Computed values

According to r2SCAN with spin–orbit coupling, SiP2O7 (P2_1/c) has a spin splitting of the valence band of 0.00 meV, a k-linear spin-splitting coefficient of the valence band of 0.00 eV Å, a spin splitting of the conduction band of 0.00 meV and a CB spin-splitting coefficient α of 0.00 eV Å.

At the r2SCAN with spin–orbit coupling level, Rh2PbTl2O6 (C2/m) shows a spin splitting of the valence band of 0.00 meV, a k-linear spin-splitting coefficient of the valence band of 0.00 eV Å, a spin splitting of the conduction band of 0.00 meV and a CB spin-splitting coefficient α of 0.00 eV Å.

According to r2SCAN with spin–orbit coupling, RhAlLa2O6 (Fm-3m) has a spin splitting of the valence band of 0.00 meV, a k-linear spin-splitting coefficient of the valence band of 0.00 eV Å, a spin splitting of the conduction band of 0.00 meV and a CB spin-splitting coefficient α of 0.00 eV Å.

At the r2SCAN with spin–orbit coupling level, ScP3O9 (Cc) shows a spin splitting of the valence band of 0.00 meV and a spin splitting of the conduction band of 0.00 meV.

At the r2SCAN with spin–orbit coupling level, CsLaSe2O6 (C2/c) shows a spin splitting of the valence band of 0.00 meV, a k-linear spin-splitting coefficient of the valence band of 0.00 eV Å, a spin splitting of the conduction band of 0.00 meV and a CB spin-splitting coefficient α of 0.00 eV Å.

According to r2SCAN with spin–orbit coupling, Cd2TeS (R3m) has a spin splitting of the valence band of 0.00 meV, a spin splitting of the conduction band of 0.00 meV and a CB spin-splitting coefficient α of 0.27 eV Å.

At the r2SCAN with spin–orbit coupling level, SnAuYTe3 (P2_1/m) shows a spin splitting of the valence band of 0.00 meV, a k-linear spin-splitting coefficient of the valence band of 0.00 eV Å, a spin splitting of the conduction band of 0.00 meV and a CB spin-splitting coefficient α of 0.00 eV Å.

At the r2SCAN with spin–orbit coupling level, C12H7F4I2NO (P-1) shows a spin splitting of the valence band of 0.00 meV, a k-linear spin-splitting coefficient of the valence band of 0.00 eV Å, a spin splitting of the conduction band of 0.00 meV and a CB spin-splitting coefficient α of 0.00 eV Å.

According to r2SCAN with spin–orbit coupling, AuYBaTe3 (Pnma) has a spin splitting of the valence band of 0.00 meV, a k-linear spin-splitting coefficient of the valence band of 0.00 eV Å, a spin splitting of the conduction band of 0.00 meV and a CB spin-splitting coefficient α of 0.00 eV Å.

According to r2SCAN with spin–orbit coupling, C8H15ClN4O3 (P-1) has a spin splitting of the valence band of 0.00 meV, a k-linear spin-splitting coefficient of the valence band of 0.00 eV Å, a spin splitting of the conduction band of 0.00 meV and a CB spin-splitting coefficient α of 0.00 eV Å.

According to r2SCAN with spin–orbit coupling, C17H17NO (P2_1) has a spin splitting of the valence band of 0.00 meV and a spin splitting of the conduction band of 0.00 meV.

At the r2SCAN with spin–orbit coupling level, C7H8FNO2S (P2_1/c) shows a spin splitting of the valence band of 0.00 meV, a k-linear spin-splitting coefficient of the valence band of 0.00 eV Å, a spin splitting of the conduction band of 0.00 meV and a CB spin-splitting coefficient α of 0.00 eV Å.